Task: estimate the r²SCAN result for the Be7Cd8SnSi16As32 (100) surface (I-4).
Answer: surface energy σ 0.77 J m⁻²

Task: estimate the r2SCAN+rVV10 result for the CuScS2 (10-13) surface (P3m1).
Answer: surface energy σ 0.78 J m⁻²

Task: estimate the LDA result for the B2 ZrZn (310) surface.
Answer: surface energy σ 2.15 J m⁻²

Task: estimate the r²SCAN result for the (100) surface of DyPdSn (Pnma).
Answer: surface energy σ 1.32 J m⁻²